Formula; Space group; Method; L*; a*; Colour coordinate b*; Chroma (C*ab)
NbVMo; I4mm; r²SCAN; 83; -1; 2; 2
Ca3RhPd2; Cmmm; r²SCAN; 84; 0.00; 11; 11
orthorhombic CaZn₃Al₂; Cmcm, orthorhombic; r²SCAN; 87; -1; -2; 2
tetragonal Sc₂InAlC; P4/mmm, tetragonal; r²SCAN; 76; 1; 1; 2
orthorhombic Sc₂Zn₃Ga₄; Cmce, orthorhombic; r²SCAN; 82; 1; 2; 3
cubic ScTaRh₆; Fm3̄m, cubic; r²SCAN; 80; 1; -2; 2
tetragonal Ba₂RhPt₃Bi₄; P4̄m2, tetragonal; r2SCAN+rVV10; 72; 3; 6; 7
IrCuB; Fdd2; r²SCAN; 75; 1; 1; 1
trigonal Al₂C; P3̄m1, trigonal; r²SCAN; 70; 0.00; -2; 2
Sc3RuC4; C2/m; r²SCAN; 72; 0.00; 1; 1
orthorhombic MgCuAl; Imma, orthorhombic; r²SCAN; 88; 0.00; 0.00; 0.00
hexagonal CaFe₂Al₉; P6/mmm, hexagonal; r²SCAN; 81; -1; 1; 1
orthorhombic ScHf₂Zr₇; Immm, orthorhombic; r²SCAN; 80; 1; 2; 2
trigonal Pt₂In₃; P3̄m1, trigonal; r²SCAN; 80; 1; 2; 2
monoclinic La₄PtAsTe₂; P2/m, monoclinic; r2SCAN+rVV10; 60; -3; -5; 5
tetragonal LaPd₂Ge₂; P4/nmm, tetragonal; r²SCAN; 76; -3; 10; 11
orthorhombic MgAuAl; Pnma, orthorhombic; r²SCAN; 83; 4; 2; 4
orthorhombic Pt₂RhSb; Cmmm, orthorhombic; r²SCAN; 82; -2; 1; 2
tetragonal Mg₃Ge₂; P4₃2₁2, tetragonal; r²SCAN; 84; -1; -1; 2
tetragonal Sr₂AgAu₇; P4̄m2, tetragonal; r²SCAN; 77; -2; 12; 12
orthorhombic Sc₄AuSiN; Cmcm, orthorhombic; r²SCAN; 75; -3; 3; 4
orthorhombic ordered Ba₀.₅Ca₀.₅Ga₂; Immm, orthorhombic; r²SCAN; 67; 17; -5; 18
hexagonal Pd₆In₂Te; P6̄2m, hexagonal; r²SCAN; 83; -1; 12; 12
orthorhombic ZrPt₄In; Cmcm, orthorhombic; r²SCAN; 78; 2; -2; 3